Simulation summary

We ran MGGAC on GaMg2PN4 (Pmn21) and found that its electron effective mass is 0.33 mₑ.
When an isolated sheet of ordered HfS0.5Se1.5 (Pmn21) (3-layer slab) is calculated with mTASK, the electron effective mass is 0.40 mₑ.
We ran revTPSS on Ag2SiSe3 (Cmc21) and found that its electron effective mass is 0.13 mₑ.
We ran HSE06+D3 on HfTeSe4 (C2/m) (remark: doubtful) and found that its electron effective mass is 0.16 mₑ.
We ran HSE06+D3 on SnSSe (C2/m) and found that its electron effective mass is 0.52 mₑ.
We ran r2SCAN on Y2SrTe4 (Cmcm) and found that its electron effective mass is 0.47 mₑ.
We ran GLLB-SC on Sr5N2Se2 (C2/m) and found that its electron effective mass is 0.32 mₑ.
When NbTlOF4 (C2) is calculated with HSE06 (remark: doubtful), the electron effective mass is 1.76 mₑ.
When Rb2K2Cd2SnSi (Amm2) is calculated with r2SCAN, the electron effective mass is 0.58 mₑ.
When ordered Al0.1In0.3Ga0.6P (P1) is calculated with PBEsol, the electron effective mass is 0.11 mₑ.
We ran TASK on IrRbTe2 (R-3m) and found that its electron effective mass is 0.32 mₑ.
We ran r2SCAN on RbK3Sn2I12 (P1) and found that its electron effective mass is 0.67 mₑ.
We ran PBEsol on Mg4WTe3O16 (C2) and found that its electron effective mass is 0.48 mₑ.
When GaB5N6 (P-62m) is calculated with r2SCAN+rVV10, the electron effective mass is 0.98 mₑ.
We ran PBEsol on YbCs2BrCl3 (Immm) and found that its electron effective mass is 0.39 mₑ.
When ordered Mg0.25Cd0.75Se0.75Te0.25 (P3m1) is calculated with OFR2, the electron effective mass is 0.11 mₑ.